{"compound": "Cs2GeSe4", "space_group": "C2/m", "system": "free holes", "method": "HSE06+SOC", "S (900 K, doping 1e+18 cm⁻³) [μV/K]": 662, "S (900 K, doping 1e+19 cm⁻³) [μV/K]": 464, "S (900 K, doping 1e+20 cm⁻³) [μV/K]": 266, "S (900 K, doping 1e+21 cm⁻³) [μV/K]": 74}
{"compound": "HgC4N2H4Cl2", "space_group": "C2/m", "system": "free holes", "method": "HSE06+SOC", "S (900 K, doping 1e+18 cm⁻³) [μV/K]": 806, "S (900 K, doping 1e+19 cm⁻³) [μV/K]": 607, "S (900 K, doping 1e+20 cm⁻³) [μV/K]": 410, "S (900 K, doping 1e+21 cm⁻³) [μV/K]": 217}
{"compound": "P4ON6", "space_group": "Pnnm", "system": "holes", "method": "HSE06+SOC", "S (900 K, doping 1e+18 cm⁻³) [μV/K]": 852, "S (900 K, doping 1e+19 cm⁻³) [μV/K]": 653, "S (900 K, doping 1e+20 cm⁻³) [μV/K]": 455, "S (900 K, doping 1e+21 cm⁻³) [μV/K]": 256}
{"compound": "In4Se3S", "space_group": "P63mc", "system": "free holes", "method": "HSE06+SOC", "S (900 K, doping 1e+18 cm⁻³) [μV/K]": 582, "S (900 K, doping 1e+19 cm⁻³) [μV/K]": 384, "S (900 K, doping 1e+20 cm⁻³) [μV/K]": 190, "S (900 K, doping 1e+21 cm⁻³) [μV/K]": 42}
{"compound": "BeGeN2", "space_group": "Pna21", "system": "free carriers (electrons)", "method": "HSE06+SOC", "S (900 K, doping 1e+18 cm⁻³) [μV/K]": -512, "S (900 K, doping 1e+19 cm⁻³) [μV/K]": -316, "S (900 K, doping 1e+20 cm⁻³) [μV/K]": -142}
{"compound": "Y2GeTaN5", "space_group": "Cmc21", "system": "free holes", "method": "HSE06+SOC", "S (900 K, doping 1e+18 cm⁻³) [μV/K]": 637, "S (900 K, doping 1e+19 cm⁻³) [μV/K]": 453, "S (900 K, doping 1e+20 cm⁻³) [μV/K]": 264, "S (900 K, doping 1e+21 cm⁻³) [μV/K]": 112}
{"compound": "InScS3", "space_group": "Cmc21", "system": "free holes", "method": "r2SCAN+SOC", "S (900 K, doping 1e+18 cm⁻³) [μV/K]": 628, "S (900 K, doping 1e+19 cm⁻³) [μV/K]": 430, "S (900 K, doping 1e+20 cm⁻³) [μV/K]": 239, "S (900 K, doping 1e+21 cm⁻³) [μV/K]": 99}
{"compound": "Aurivillius-phase calcium bismuth tantalate", "space_group": "Cmc21", "system": "free carriers (electrons)", "method": "HSE06+SOC", "S (900 K, doping 1e+18 cm⁻³) [μV/K]": -660, "S (900 K, doping 1e+19 cm⁻³) [μV/K]": -462, "S (900 K, doping 1e+20 cm⁻³) [μV/K]": -268, "S (900 K, doping 1e+21 cm⁻³) [μV/K]": -116}